compound & symmetry & method & remark & result \\
\hline
Co$_{8}$Pd$_{3}$ & C2/m, no. 12 & EAM (force field) & without LO-TO splitting & highest phonon wavenumber at q = 0 (without LO–TO splitting) 267 cm^-1 \\
SnBi$_{2}$ZrO$_{6}$ & R3, no. 146 & PBEsol & - & average electron effective mass 0.68 m_0 \\